First-principles data

## α-stannous oxide (space group P4/nmm), tin-site phosphorus, 1 of 16 replaced
optB88-vdW results
density of states within about 0.4 eV of the Fermi level: 0.086 states/eV per atom